First-principles data

* methylated amorphous SiO2 with 2.8 Si-CH3/nm² and 1.4 OH/nm² (model of SiOCH), reaction O-H* + PH3 → O-PH2* + H2, 1.45 nm² supercell, gas pressure 10 Pa: transition-state theory on HSE06-D3(BJ)//r2SCAN+rVV10 (remark: r2SCAN+rVV10 missed its lab check on sticking probabilities; one patch of a glass that a learned potential made; the slab may have a lower form) Arrhenius activation energy for reaction from the adsorbed state (250 °C) 3.00 eV, decadic logarithm of the rate coefficient in s⁻¹ for reaction out of the adsorbed state at 250 °C -17.7, log10(k_−1/s⁻¹) for the reverse step at 250 °C -13.9, log10 of the reaction probability at 250 °C -28.4
* bare W(110) slab, reaction Hf(NEtMe)4 → C12H31HfN4* + H* (by C-H scission; Hf(NEtMe)4 = tetrakis(ethylmethylamido)hafnium) at a full inhibitor layer of acetylacetone (enol) (bound by Hacac → C5H7O2* + ½ H2; 2.7 per nm²), less one molecule per cell,, 1.48 nm² supercell, gas pressure 10 Pa: transition-state theory on optB88-vdW//r2SCAN+rVV10 (remark: not checked against measurements; an unconfirmed saddle; with estimated vibrations) Arrhenius activation energy for reaction from the adsorbed state (250 °C) 0.55 eV, decadic logarithm of the rate coefficient in s⁻¹ for reaction out of the adsorbed state at 250 °C 4.1, log10 of the reaction probability at 250 °C -5.6
* OH-terminated amorphous HfO2 (6.7 OH nm⁻²), reaction C5H13O2Si* + H2 → C5H14O2Si + H* at a full inhibitor layer of trimethoxy(propyl)silane (bound by Si(nPr)(OMe)3 + H* → SiC5H13O2* + CH4O; 2.5 per nm²), 1.19 nm² supercell, gas pressure 10 Pa: transition-state theory on optB88-vdW//r2SCAN+rVV10 (remark: r2SCAN+rVV10 missed its lab check on layers' densities and losses; a higher saddle may lie on the way; one patch of a glass that a learned potential made; the reference surface relaxed to a lower form) Arrhenius activation energy for reaction from the adsorbed state (250 °C) 2.08 eV, decadic logarithm of the rate coefficient in s⁻¹ for reaction out of the adsorbed state at 250 °C -11.8, log10(k_−1/s⁻¹) for the reverse step at 250 °C 9.5, log10 of the reaction probability at 250 °C -23.6
* Si(100)-(2×1), with one H on each dimer atom, reaction Si-H* + SiH3(NSi2H6) → Si-SiH3* + disilazane, 1.18 nm² cell, gas at 10 Pa: transition-state theory on rev-vdW-DF2//r2SCAN+rVV10 (remark: this method missed its lab check on sticking probabilities) Arrhenius activation energy for reaction from the adsorbed state (250 °C) 1.58 eV, decadic logarithm of the rate coefficient in s⁻¹ for reaction out of the adsorbed state at 250 °C -3.4, log10(k_−1/s⁻¹) for the reverse step at 250 °C -0.9, log10 of the reaction probability at 250 °C -17.1
* amorphous Si3N4 with 4.3 NH2 and 4.3 NH per nm², reaction Mo(MeCp)(CO)2(NO) → Mo(MeCp)(CO)(NO)* + CO (Mo(MeCp)(CO)2(NO) = dicarbonyl(methylcyclopentadienyl)(nitrosyl)molybdenum), 1.16 nm² cell, gas at 10 Pa: transition-state theory on optB88-vdW//r2SCAN+rVV10 (remark: r2SCAN+rVV10 missed its lab check on sticking probabilities; its edge-sharing tetrahedra may be unusually reactive; one patch of a glass that a learned potential made; the slab has a lower form) Arrhenius activation energy for reaction from the adsorbed state (250 °C) 1.25 eV, decadic logarithm of the rate coefficient in s⁻¹ for reaction out of the adsorbed state at 250 °C 0.5, log10(k_−1/s⁻¹) for the reverse step at 250 °C 7.3, log10 of the reaction probability at 250 °C -9.0
* OH-terminated amorphous Al2O3 (7.2 OH nm⁻²), reaction O-H* + BCl3 → O-BCl2* + HCl, 1.11 nm² supercell, gas pressure 10 Pa: transition-state theory on HSE06-D3(BJ)//r2SCAN+rVV10 (remark: r2SCAN+rVV10 missed its lab check on sticking probabilities; a lower path may exist; includes a surface proton's move; one patch of a glass that a learned potential made; other bonds change too; the saddle may be that of another motion; the slab has a lower form; with estimated vibrations) Arrhenius activation energy for reaction from the adsorbed state (250 °C) 0.66 eV, decadic logarithm of the rate coefficient in s⁻¹ for reaction out of the adsorbed state at 250 °C 7.1
* bare Ru(0001) slab, reaction C2H5O* + H2O → EtOH + OH* at a full inhibitor layer of ethanol (bound by EtOH → C2H5O* + ½ H2; 5.7 per nm²), 1.57 nm² supercell, gas pressure 10 Pa: transition-state theory on optB88-vdW//r2SCAN+rVV10 (remark: r2SCAN+rVV10 missed its lab check on layers' densities and losses; a barrierless path may exist; includes a rearrangement of the surface) Arrhenius activation energy for reaction from the adsorbed state (250 °C) 0.14 eV, decadic logarithm of the rate coefficient in s⁻¹ for reaction out of the adsorbed state at 250 °C 11.3
* bare Cu(111), reaction BuCN → C5H8N* + H* (by C-H scission; BuCN = pentanenitrile), 0.88 nm² cell, gas at 10 Pa: transition-state theory on rev-vdW-DF2//r2SCAN+rVV10 (remark: this method missed its lab check on sticking probabilities) Arrhenius activation energy for reaction from the adsorbed state (250 °C) 1.06 eV, decadic logarithm of the rate coefficient in s⁻¹ for reaction out of the adsorbed state at 250 °C 3.0, log10(k_−1/s⁻¹) for the reverse step at 250 °C 9.6, log10 of the reaction probability at 250 °C -8.2